| Formula | Symmetry | System | Theory | Remark | Result |
|---|---|---|---|---|---|
| α-PbO2-type germanium dioxide | - | +3.6% shear strain between [001] and [010] | LAK | - | strain energy per atom 5.439 meV per atom; stress in shear 5.138 GPa |
| WTi2 | No. 139 | -3% biaxial strain in the (001) plane | SevenNet-0 (machine-learned potential) | - | strain energy per atom 16.65 meV per atom; average in-plane normal stress (+ tensile, − compressive) -5.476 GPa |
| Ga2Zn3Se6 | No. 146 | +1% uniaxial strain along [0001] | r2SCAN | - | strain energy per atom 0.727 meV per atom; uniaxial tensile stress (negative in compression) 0.971 GPa |
| SiSn | No. 156 | +1.2% biaxial strain in the (10-10) plane | SevenNet-0 (machine-learned potential) | - | strain energy per atom 1.323 meV per atom; average in-plane normal stress (+ tensile, − compressive) 0.654 GPa |
| Ga2CuAsS2 | No. 119 | -2% uniaxial strain along [100] | PBEsol+D3(BJ) | - | strain energy per atom 2.763 meV per atom; uniaxial tensile stress (negative in compression) -2.225 GPa |
| Bi2Mg2Ca | No. 164 | -1.5% biaxial strain in the (0001) plane | r2SCAN | - | strain energy per atom 4.043 meV per atom; average in-plane normal stress (+ tensile, − compressive) -1.461 GPa |
| NaCl-type barium oxide | - | +1% biaxial strain in the (110) plane, other dimensions held | rigid-ion Morse (force field) | - | strain energy per atom 1.683 meV per atom; average in-plane normal stress (+ tensile, − compressive) 1.266 GPa |
| B2 InPd | - | +2.25% uniaxial strain along [111], other dimensions held | MACE-MPA-0 (machine-learned potential) | - | strain energy per atom 3.995 meV per atom; uniaxial tensile stress (negative in compression) 2.999 GPa |
| Te2Se | No. 160 | +2.4% biaxial strain in the (0001) plane, other dimensions held | r2SCAN+rVV10 | - | strain energy per atom 9.245 meV per atom; average in-plane normal stress (+ tensile, − compressive) 1.954 GPa |
| Lu2InSn3O6 | C2/m | -3% biaxial strain in the (010) plane | r2SCAN | doubtful | strain energy per atom 22.40 meV per atom |
| BaCa4Te5 | C2/m | -1.5% biaxial strain in the (001) plane | r2SCAN | - | strain energy per atom 3.882 meV per atom; average in-plane normal stress (+ tensile, − compressive) -1.218 GPa |
| Cd2Be2S3Se | R3m | -1.5% uniaxial strain along [1-100] | MACE-MPA-0 (machine-learned potential) | - | strain energy per atom 0.935 meV per atom; uniaxial tensile stress (negative in compression) -0.957 GPa |
| cubic BaF2 | Fm-3m | -1.6% biaxial strain in the (110) plane | optB88-vdW | - | strain energy per atom 3.484 meV per atom; average in-plane normal stress (+ tensile, − compressive) -1.592 GPa |
| Si3GeC6 | No. 8 | +1.5% biaxial strain in the (100) plane | PET-MAD-S 1.6 (machine-learned potential) | - | strain energy per atom 7.217 meV per atom; average in-plane normal stress (+ tensile, − compressive) 7.364 GPa |
| trigonal selenium | - | -2.25% biaxial strain in the (10-10) plane, other dimensions held | vdW-DF2 | - | strain energy per atom 6.215 meV per atom; average in-plane normal stress (+ tensile, − compressive) -1.437 GPa |
| HfS3 | P21/m | +5.4% shear strain between [100] and [010] | rVV10 | - | strain energy per atom 6.430 meV per atom; stress in shear 1.825 GPa |
| SrLiNaSiO4 | No. 82 | -2% biaxial strain in the (001) plane | AM05 | - | strain energy per atom 4.373 meV per atom; average in-plane normal stress (+ tensile, − compressive) -2.901 GPa |
| Cd4S3Se | No. 139 | +2% uniaxial strain along [100] | r2SCAN | - | strain energy per atom 2.474 meV per atom; uniaxial tensile stress (negative in compression) 1.834 GPa |
| akimotoite (magnesium metasilicate) | - | +6.75% shear strain between [11-20] and [0001] | r2SCAN+D3(BJ) | - | strain energy per atom 14.27 meV per atom; stress in shear 7.771 GPa |
| lime (calcium oxide) | - | -1% biaxial strain in the (111) plane | rigid-ion Morse (force field) | - | strain energy per atom 1.572 meV per atom; average in-plane normal stress (+ tensile, − compressive) -1.875 GPa |
| InHg2CuTe4 | No. 8 | +3.6% biaxial strain in the (010) plane, other dimensions held | MACE-MPA-0 (machine-learned potential) | - | strain energy per atom 21.36 meV per atom; average in-plane normal stress (+ tensile, − compressive) 2.585 GPa |
| Al3GaN3As | No. 156 | -2.4% biaxial strain in the (0001) plane, other dimensions held | PET-OMAD-S (machine-learned potential) | - | strain energy per atom 13.11 meV per atom; average in-plane normal stress (+ tensile, − compressive) -6.595 GPa |
| SiO2 | C2 | +0.75% uniaxial strain along [100] | Tersoff (force field) | - | strain energy per atom 0.242 meV per atom; uniaxial tensile stress (negative in compression) 0.567 GPa |
| In2NP | No. 156 | +1.5% biaxial strain in the (0001) plane, other dimensions held | LDA | - | strain energy per atom 5.418 meV per atom; average in-plane normal stress (+ tensile, − compressive) 2.821 GPa |